DFT results

- TiSnO4 [I-4m2]: LAK calculated band-gap energy 2.89 eV
- Cu2PbS3 [Cc]: PBEsol near-Fermi-level density of states (DOS, window half-width ≈ 0.4 eV) 0.568 states/eV per atom
- La3Au2Si4 [C2/m]: PBEsol V/N 22.1 A^3/atom
- InTlF6 [R-3]: SOGGA11 (remark: doubtful: it relaxed to a cell whose proportions differ from the given one's by over 8%) formation energy -2.10 eV/atom
- CaPb3Ge2O8 [C2], ε_[010] = -1%, uniaxial: r2SCAN+SOC V/N 15.2 A^3/atom
- zirconium monosulfide [P-62m]: r2SCAN calculated band-gap energy 0.00 eV; vs observed: ZrS (NaCl type, Fm-3m): band gap 0 eV (a metal, no gap)
- Bi2SbGaS6 [R3m], 1.5 GPa: r2SCAN+D4 average electron effective mass 0.28 mₑ
- Ni3CuAl2 [P3m1]: r2SCAN formation energy -0.17 eV/atom